Crystal, Functional, Remark, Segregation energy from its most stable site in bulk Cu (negative if bound) [eV]
diffusion of S along the Σ11 (332)[1-10] symmetric tilt GB in fcc Cu, RPBE, the same calculation in r2SCAN missed its lab check, -0.58